{"compound": "beta-Si3N4", "system": "Rh_i center, M_tot = 1 μ_B at q = -2, M_tot = 0 μ_B at q = -3", "method": "HISS", "remark": "one charge is never the lowest (negative U); the same atoms are lower as another defect; such values missed their lab check", "relaxation energy in charge state -2, from the equilibrium geometry of charge state -3 [eV]": 1.01, "S (q = -2, from the q = -3 geometry)": 22, "effective harmonic phonon energy of the q = -2 potential energy curve in the -2/-3 configuration coordinate diagram [meV]": 40, "relaxation energy in charge state -3, from the equilibrium geometry of charge state -2 [eV]": 1.49, "S (q = -3, from the q = -2 geometry)": 21, "effective harmonic phonon energy of the q = -3 potential energy curve in the -2/-3 configuration coordinate diagram [meV]": 67}
{"compound": "Σ13 (320)[001] symmetric tilt grain boundary in diamond-cubic C", "method": "r2SCAN", "remark": "not checked against measurements", "grain boundary energy [J/m²]": 3.845, "grain boundary excess volume per unit area [angstrom]": 0.07}
{"compound": "cubic In2O3", "system": "N_O-Si_In complex, charge +3, spin 1/2, on the In site with 6 O at a mean 2.19 Å, about C1 symmetry, nucleus: In with 6 O at 2.11 to 2.35 Å, 3.22 Å from the atom with the most spin", "method": "DD-PBE0 on HSE06 geometries", "remark": "the isotropic part lacks core polarization", "Fermi contact hyperfine parameter a of ¹¹⁵In [MHz]": 41.2, "¹¹⁵In dipolar hyperfine coupling T (A∥ = A_iso + 2T) [MHz]": 5.32}
{"compound": "sinoite (Si2ON2)", "system": "Be_Si center, dopant-favourable growth limit, (Δμ_Be, Δμ_Si) = (-2.09, -1.6) eV with respect to the elements", "method": "r2SCAN with HSE06 band edges + a polaron self-interaction correction", "remark": "not checked against measurements", "formation energy at the VBM for charge state -1 [eV]": 6.29}
{"compound": "clean Co(0001) surface versus an a-HfO2 surface with 6.7 OH groups per nm²", "system": "initial uptake of tetrakis(dimethylamido)hafnium after the inhibitor bis(dimethylamino)dimethylsilane (100 Pa; a full layer wherever it stays), P_prec = 10 Pa", "method": "transition-state theory on rev-vdW-DF2//r2SCAN+rVV10 (no better than guessing on published processes)", "remark": "this method missed its lab check on sticking probabilities; first steps on ideal surfaces, not a film's selectivity; one patch of a glass that a learned potential made; the limits are for a further step that takes 1 s or no time; this approach missed its lab check on selectivity; uptake on Co(0001) may be too high; uptake on HfO2 is rough", "lower limit of the common logarithm of the Co(0001)-to-HfO2 uptake-rate ratio at 150 °C": 12.3, "upper limit of log10(R_Co(0001)/R_HfO2) for uptake at 150 °C": 19.9}
{"compound": "Pt on free-standing pristine 1L h-BN under +6% biaxial strain (tensile)", "system": "activated state for permeation through the membrane", "method": "r2SCAN+rVV10", "distortion energy of the sheet [eV]": 5.79}
{"compound": "amorphous SiO2 with 4.1 OH per nm²", "system": "reaction [C4H9O3P]H* + HfI4 → [C4H9O3P]HfI3* + HI at a full inhibitor layer of butylphosphonic acid (bound by BuPO3H2 + OH* → PC4H10O3* + H2O; 3.4 per nm²), less one molecule per cell,, 1.45 nm² cell", "method": "rev-vdW-DF2//r2SCAN+rVV10", "remark": "not checked against measurements; from a constrained structure, not a true saddle; one patch of a glass that a learned potential made; the products lie above the transition state; the slab has a lower form", "transition-state energy relative to the separated reactants [eV]": -1.37}
{"compound": "amorphous In-Ga-Zn oxide (In:Ga:Zn = 2:1:2)", "system": "Ga atom (bonded to 4 O at 1.83 to 1.91 Å), defect-free, quenched sample 1", "method": "r2SCAN", "remark": "such values missed their lab check; a learned potential made the glass; the sign means little, as η is near 1", "⁷¹Ga C_Q [MHz]": -14.6, "quadrupolar asymmetry parameter ηQ": 0.92}
{"compound": "monoclinic HfO2", "space_group": "P2_1/c", "system": "F_O-V_O complex, most stable geometry for each charge state", "method": "HSE06", "remark": "the pair may not be bound; the supercell may bias an open shell's anisotropy; not checked against measurements", "ε(+3/+2) − E_VBM at ΔV/V = -1.5% (hydrostatic) [eV]": 3.450, "ε(+3/+2) − E_VBM at ΔV/V = +1.5% (hydrostatic) [eV]": 3.547, "thermodynamic transition level ε(+3/+2) relative to the valence band maximum under -2% biaxial strain in the (001) plane [eV]": 3.501, "thermodynamic transition level ε(+3/+2) relative to the valence band maximum under +2% biaxial strain in the (001) plane [eV]": 3.564, "ε(+3/+2) − E_VBM under [100] uniaxial stress at -1% strain [eV]": 3.502, "ε(+3/+2) − E_VBM under [100] uniaxial stress at +1% strain [eV]": 3.485}
{"compound": "Ru(CH2CHCHCH2)(CO)3 on Ru(0001)", "method": "r2SCAN+rVV10//rev-vdW-DF2", "remark": "the same calculation in rev-vdW-DF2 missed its lab check on binding energies", "Gibbs adsorption energy within the harmonic approximation at 200 °C and 10 Pa [eV]": -3.46, "Gibbs adsorption energy within the harmonic approximation at 300 °C and 10 Pa [eV]": -3.14, "Gibbs adsorption energy within the harmonic approximation at 400 °C and 10 Pa [eV]": -2.83}
{"compound": "fluorinated β-Ga2O3(010), with 11.6 F per nm²", "system": "ligand transfer F* + SiHCl(CH3)2 → Cl* + SiHF(CH3)2, which hands Cl to a top Ga atom (originally bonded to 3 F and 2 O), 1.37 nm² cell", "method": "r2SCAN+rVV10", "remark": "the surface is metastable, as it has a lower form", "zero-point energy correction to the activation barrier, relative to the adsorbed state [eV]": 0.01, "ZPVE correction to the saddle-point energy relative to isolated reactants [eV]": 0.04, "zero-point energy change upon adsorption prior to reaction [eV]": 0.03}
{"compound": "(Mg, Zr)-codoped w-AlN with Mg on 4.17% and Zr on 4.17% of cation sites", "system": "stress-free, single Al44Mg2Zr2N48 special quasirandom structure, lowest-barrier path found without constraints for polarization reversal in 48 formula units", "method": "HSE06 on r2SCAN+rVV10 geometries", "remark": "not checked against measurements", "energy barrier for polarization reversal [meV per formula unit]": 83.0}
{"compound": "pair of neutral Cr atoms in vacuum", "system": "spin-polarized (unrestricted), lowest state found", "method": "scalar-relativistic r2SCAN", "Nα − Nβ at R = 1.1 Å": 0.00, "Nα − Nβ at R = 1.2 Å": 0.00, "Nα − Nβ at R = 1.3 Å": 0.00}
{"compound": "borophosphosilicate glass with three B and two P to 14 Si (modelled as Si28B6P4O75)", "system": "reaction B-O + HF → B-F + H-O of one molecule with one B-O bond, mean over 3 typical bonds", "method": "r2SCAN on r2SCAN+rVV10 geometries", "remark": "barely checked against measurements; the glass is a bond-switching model; probably about 0.2 eV too low, to judge by coupled cluster on molecules; at some sites the attacked bond doesn't fully break", "TS energy (relative to the isolated molecule and bare glass) [eV]": 0.95, "barrier height from the molecule's lowest-energy configuration adjacent to the bond [eV]": 1.36}
{"compound": "amorphous 3:1:1 indium-gallium-zinc oxide", "system": "In atom (bonded to 6 O at 2.16 to 2.32 Å), defect-free quenched configuration #2", "method": "HSE06 on r2SCAN geometries", "remark": "such values missed their lab check, which had only other elements; a learned potential made the glass; the sign means little, as η is near 1", "¹¹⁵In C_Q [MHz]": -156}
{"compound": "gaseous Ru(dmae)2", "system": "name: bis(2-dimethylaminoethoxo)ruthenium", "method": "ωB97M-V without VV10//ωB97X-D3(BJ)", "remark": "a ground state's spin is unsure", "permanent dipole moment [D]": 0.06}